- ZnGeWO6 (space group P312): DD-r2SCANH with spin-orbit coupling excess of the least direct gap over the band gap by DD-r2SCANH 0.11 eV
- Gd₂Ge₂O₇ (gadolinium digermanate) (space group Fd-3m), compare: structure: RPBE against the same structure relaxed again energy in RPBE above the lower structure in its try's report 63 meV per atom
- Zn₃SeS₂ (space group Cc): DFT-HSE06 volume 21 Å³/atom
- Rb4Ba4TiNb2WO15(O2) (space group P1): derived from HSE06, and from the study of self-trapping (r2SCAN, with the carrier's self-interaction removed) calculated band gap less the depth of the self-trapped hole's level 2.72 eV
- V4Os (space group I4/m), reaction: uptake_O2: the RPA on a reaction (on r2SCAN's orbitals, with some energies from r2SCAN) (remark: from its rivals) energy given off on taking up O2 by the RPA 7.96 eV per molecule
- Pt₃Al (space group I4/mcm): DFT-r2SCAN density 17.23 g/cm³, energy above competing phases -32 meV/atom, cohesive energy 5.89 eV/atom, states at Fermi level 0.48 per eV per atom [measured: Pt3Al (phase not stated): density = 17.453 g/cm³ (X-ray)]
- Ca2Sc2O5 (space group P-3m1), (0001) surface: r2SCAN+rVV10 surface energy 0.3 J/m2
- α-diterbium trisulfide: DFT-HSE06 formation energy -2.3 eV/atom